Calculated properties

Compound, Symmetry, System, Theory, Atomic volume [Å^3/atom]
trigonal Ag1 Au1 In2 Pd1, P3m1, -, DFT (PBEsol), 20
Nb2IrPt5, I4/mmm, -2% uniaxial strain along [100], BEEF-vdW, 16